Simulation summary

Compound  Space group  Case  Theory  Remark  Result
slab model of the orthorhombic Pca21 Hf0.5Zr0.5O2 (101) surface (free-standing, 12 cation layers)  -  P along c, Hf and Zr ordered on alternate planes, 1×2 in-plane supercell, transfer of 1 O²⁻ per 74 Å² from the negative side to the positive side  r²SCAN+rVV10  not checked against measurements  cation Bader charge averaged over cation layer 1 (layer 1 at the positive polar face) 2.57 e; cation Bader charge averaged over cation layer 2 (layer 1 at the positive polar face) 2.65 e; cation Bader charge averaged over cation layer 3 (layer 1 at the positive polar face) 2.66 e; cation Bader charge averaged over cation layer 4 (layer 1 at the positive polar face) 2.67 e; cation Bader charge averaged over cation layer 5 (layer 1 at the positive polar face) 2.67 e; cation Bader charge averaged over cation layer 6 (layer 1 at the positive polar face) 2.67 e
glassy InGaZnO4  -  Zn atom (with a share of the trapped electrons; neighbours O at 1.99, 2.00 and 2.02 Å; nearest metal Ga at 2.44 Å; 1.86 Å from the defect) at an O vacancy holding one H (charge -1; as H on metal; the missing O was bonded to 3 In and 1 Ga; nearest metals Ga at 1.5 Å, Zn at 1.9 Å, Ga at 2.2 Å, Zn at 3.2 Å and Ga at 3.3 Å)  HSE06 on r²SCAN geometries  such values missed their lab check; a learned potential made the glass; metals trap two of the electrons, and in HSE06 such forms are almost never as stable as charge +1  C_Q(⁶⁷Zn) -19.9 MHz; η (EFG) 0.44
pyridine adsorbed on aminated monoclinic HfO2(001), with 3.8 bridging NH2 and 3.8 bridging OH per nm²  -  molecularly adsorbed at 0.95 per nm²  ωB97M-V//r²SCAN+rVV10  not checked against measurements; the surface is metastable, as it has a lower form  adsorption energy E_ads (negative = exothermic) -0.93 eV
sapphire (Al2O3)  -  Mn on the Al site (Mn_{Al}), 1 × 10^20 defects per cm^3, each with charge -1 and 5 unpaired electrons, no scattering by free carriers, mean over crystal directions  PBEsol (partly with r²SCAN force constants) + T-matrix and Boltzmann transport  the same calculation in r2SCAN missed its lab check on dopants that give free carriers; the defect's scattering is probably a little low; leaves out scattering by the defect's spin or reorientation  phonon thermal conductivity at 300 K with defect-induced force-constant changes but no mass difference 32.6 W/m·K
reaction Si2* → 2 Si* on Si-terminated PtSi(011) (axes b < a < c)  -  -  rev-vdW-DF2  -  TS bond distance of the cleaving Si–Si bond 3.33 Å; magnitude of the imaginary frequency at the transition state in the rigid-slab approximation 53 cm^-1; net Bader charge of the adsorbate at the transition state 0.82 e; ZPE correction to E_a,fwd -0.02 eV
SiMe3Cl adsorbed on bare Si(100), with buckled dimers (p(2×2))  -  molecularly adsorbed at 0.85 per nm²  r²SCAN+rVV10  at best metastable, as a reacted form is lower in r2SCAN+rVV10  E_def(surface) 0.11 eV; adsorbate strain energy (distortion/interaction analysis) 0.09 eV; adsorbate-surface interaction energy E_int at the adsorbed geometry -0.88 eV; E_ads,nl (nonlocal dispersion part of the adsorption energy) -0.28 eV
one excess Zn atom in hydrogenated a-SiCN at 21 at.% H  -  net charge +1, Fermi energy at midgap, cell average over ground-state sites  DFT-r2SCAN  not checked against measurements; the glass is a bond-switching model; the guest binds to a flaw of the glass in some cells; charge or spin leaves the guest in some cells  E_sol (ref. bulk Zn) 0.92 eV; solution energy relative to a free Zn atom -0.55 eV
amorphous indium-zinc oxide (1:3 In:Zn)  -  Zn atom (bonded to 4 O; 3.21 Å from the defect) at an O vacancy (charge +2; the missing O was bonded to 2 In and 2 Zn; nearest metals In at 1.6 Å, Zn at 2.8 Å, In at 2.8 Å, Zn at 3.2 Å and Zn at 3.2 Å)  HSE06 on r²SCAN geometries  such values missed their lab check; a learned potential made the glass; includes a lasting rearrangement of the glass  C_Q(⁶⁷Zn) 13.8 MHz
ScGe  Cmcm  -  RPBE  not checked against measurements  spin-summed Fermi surface area 18.9 Å⁻²; average carrier speed at the Fermi level 4.66 ×10⁵ m/s; electronic density of states at the Fermi energy, N(E_F) 0.529 states/(eV atom)
C  Fd-3m  interstitial Ni, neutral, 1e20 defects/cm³  PBEsol (partly with r²SCAN force constants) + T-matrix and Boltzmann transport  the same calculation in r2SCAN missed its lab check; from a small supercell, whose images affect the defect strongly  average phonon-defect scattering rate at 4 THz due to force-constant changes only 14 ns⁻¹; average phonon-defect scattering rate at 6 THz due to force-constant changes only 270 ns⁻¹; average phonon-defect scattering rate at 8 THz due to force-constant changes only 570 ns⁻¹; average phonon-defect scattering rate at 12 THz due to force-constant changes only 200 ns⁻¹; average phonon-defect scattering rate at 16 THz due to force-constant changes only 150 ns⁻¹; average phonon-defect scattering rate at 24 THz due to force-constant changes only 150 ns⁻¹
breaking of the Si-O bond in a cluster model of SiO2, Si(OSiH3)2(OH)-OH, by HF with H3O⁺ participation in the aqueous phase  -  associative mechanism, 3 additional explicit waters, preformed etchant complex at 1 mol/L  r²SCAN-D4/SMD//B3LYP-D4  this method missed its lab check; in ωB97M-V/SMD it lies below a neighboring minimum, so is no barrier from that side  Gibbs free energy change from the isolated reactants to the second transition state (hydrogen transfer) at 25 °C 40.3 kJ mol⁻¹; Gibbs free energy change at 25 °C from the isolated reactants to the third transition state (transfer of hydrogen) 36.3 kJ mol⁻¹; ΔG‡ of TS4 (H transfer) measured from the separated reactants at 25 °C 33.3 kJ mol⁻¹
SiH3SiH2(ads) on Ir(111) with an initial acetylacetonate coverage of 3.1 per nm²  -  1.61 nm² cell, acac: acetylacetonate  r²SCAN+rVV10//rev-vdW-DF2  the same calculation in rev-vdW-DF2 missed its lab check on clean surfaces; the layer rearranges into a higher form than its reference, and a lower one may exist; the layer has a lower arrangement that the search missed; the search may have missed a lower arrangement of the layer  formation energy w.r.t. SiH4(g) + H2(g) -1.69 eV